Relaxed structures from a DFT study of the aqueous cleavage of the Si-O bond of Si(OH)3-OB(OH)3⁻ (a cluster model of borosilicate glass) by water (helped by NH3); 3 further explicit waters

They can include metastable forms and fragments. Learned potentials proposed many of the starting structures.

The reactants' complex (1 B, 17 H, 1 N, 11 O and 1 Si atoms, charge -1, singlet), relaxed in B3LYP-D4 in a continuum of water:
31
pbc="F F F"
O -1.02 0.253 2.402
B -1.316 0.671 1.016
O -1.834 -0.529 0.301
O -2.296 1.786 0.99
O -0.102 1.138 0.334
Si 0.062 1.882 -1.13
O 1.214 3.075 -0.934
O -1.36 2.701 -1.382
O 0.459 0.89 -2.308
O -1.645 -0.795 -2.505
N 0.241 -2.368 0.071
O 2.082 -0.986 -1.563
O 1.085 -1.504 2.721
O 2.432 0.225 0.971
H -0.823 1.027 2.95
H -2.6 -0.906 0.756
H -3.171 1.497 1.282
H 2.102 2.85 -1.246
H -1.966 2.547 -0.619
H 1.475 -0.245 -1.918
H -0.85 -0.195 -2.541
H -1.873 -0.761 -1.553
H -0.022 -3.32 -0.196
H -0.601 -1.74 0.084
H 0.635 -2.354 1.03
H 2.606 -1.305 -2.311
H 0.947 -1.983 -0.596
H 1.754 -0.98 2.227
H 0.291 -0.913 2.678
H 1.526 0.6 0.856
H 2.565 -0.26 0.131

The products' complex (1 B, 17 H, 1 N, 11 O and 1 Si atoms, charge -1, singlet), relaxed in B3LYP-D4 in a continuum of water:
31
pbc="F F F"
O 0.21 -4.318 0.961
B -0.115 -2.944 0.561
O 1.1 -2.128 0.86
O -0.495 -2.85 -0.868
O -1.282 -2.387 1.274
Si 0.426 0.624 -1.382
O 0.838 1.631 -2.617
O -0.172 1.384 -0.103
O 1.787 -0.25 -1.011
O -0.675 -0.426 -2.035
N -2.37 0.113 0.721
O 1.417 4.229 -1.975
O 0.134 3.917 0.39
O 0.763 0.307 2.223
H -0.533 -4.908 0.776
H 1.852 -2.697 1.076
H 0.162 -3.305 -1.413
H 1.075 2.564 -2.391
H 0.912 -0.604 1.889
H 1.623 -0.956 -0.336
H -0.663 -1.331 -1.621
H -1.543 0.708 0.381
H -2.771 0.51 1.575
H -2.008 -0.855 0.918
H -3.097 0.072 0.002
H 2.365 4.367 -1.829
H -1.115 -2.38 2.227
H 0.698 3.989 1.174
H 0.019 2.922 0.232
H 1.012 4.223 -1.067
H 0.446 0.777 1.408

An intermediate (1 B, 17 H, 1 N, 11 O and 1 Si atoms, charge -1, singlet), relaxed in B3LYP-D4 in a continuum of water:
31
pbc="F F F"
O 0.498 1.911 -2.907
B 0.633 1.411 -1.535
O 0.901 2.58 -0.654
O 1.804 0.484 -1.396
O -0.569 0.676 -1.122
Si -1.085 0.14 0.402
O -0.562 -1.437 0.346
O -0.229 1.209 1.358
O -2.719 0.416 0.16
O -1.387 -0.908 -3.149
N 0.225 -1.314 3.767
O 2.454 0.02 1.267
O 0.972 -2.031 -1.971
O -1.812 -0.531 2.242
H 0.23 1.202 -3.507
H 2.313 0.151 0.299
H 2.581 0.859 -1.833
H -0.03 -1.656 -0.45
H 0.233 1.867 0.778
H -2.876 0.861 -0.686
H -1.162 -0.297 -2.395
H -2.194 -1.366 -2.868
H 0.842 -1.921 3.221
H -0.032 -1.832 4.61
H 0.791 -0.518 4.069
H 1.377 -1.136 -1.838
H 1.615 0.35 1.638
H 0.198 -1.844 -2.541
H 0.305 3.308 -0.882
H -2.272 0.175 2.721
H -1.04 -0.829 2.857

An intermediate (1 B, 17 H, 1 N, 11 O and 1 Si atoms, charge -1, singlet), relaxed in B3LYP-D4 in a continuum of water:
31
pbc="F F F"
O -1.776 1.242 -0.216
B -1.296 0.007 -0.92
O -1.614 0.04 -2.368
O -2.001 -1.146 -0.279
O 0.135 -0.07 -0.745
Si 1.392 0.976 -1.43
O 1.086 0.428 -3.012
O 2.473 0.202 -0.347
O 0.608 2.403 -0.965
O 2.794 1.894 -2.021
N 0.859 -2.042 0.845
O -1.003 1.071 2.401
O 1.792 0.861 2.295
O -1.633 -1.661 2.301
H -2.7 1.448 -0.418
H -2.56 -0.073 -2.529
H -1.827 -1.959 -0.774
H 0.196 0.033 -3.056
H 3.376 0.522 -0.478
H -0.293 2.215 -0.628
H 2.566 2.462 -2.768
H 0.59 -1.229 0.173
H 0.117 -2.144 1.556
H 1.749 -1.829 1.303
H 0.952 -2.919 0.326
H -1.253 0.139 2.575
H -1.308 1.207 1.469
H 0.811 0.94 2.302
H 2.022 0.627 1.368
H -2.37 -2.15 2.695
H -1.884 -1.494 1.346

An intermediate (1 B, 17 H, 1 N, 11 O and 1 Si atoms, charge -1, singlet), relaxed in B3LYP-D4 in a continuum of water:
31
pbc="F F F"
O -1.588 -1.968 0.215
B -1.695 -0.611 -0.34
O -2.444 0.307 0.527
O -2.312 -0.598 -1.679
O -0.282 -0.104 -0.397
Si 0.27 1.682 -0.929
O -0.528 1.46 -2.382
O 1.809 1.053 -0.632
O -0.652 2.284 0.335
O 0.956 3.205 -1.366
N 1.332 -2.056 -1.282
O 0.771 2.118 2.775
O 2.156 -0.163 1.849
O 0.271 -2.199 2.171
H -2.463 -2.337 0.397
H -3.309 0.517 0.148
H -2.069 -1.395 -2.171
H -1.166 0.715 -2.359
H 2.506 1.703 -0.801
H -1.38 1.662 0.581
H 0.3 3.864 -1.628
H 0.345 -0.833 -0.747
H 1.794 -1.847 -2.17
H 0.84 -2.943 -1.406
H 2.074 -2.223 -0.599
H 0.255 2.26 1.952
H 1.296 1.312 2.569
H 1.485 -0.88 1.928
H 2.05 0.189 0.936
H -0.447 -2.119 1.488
H -0.175 -2.056 3.019
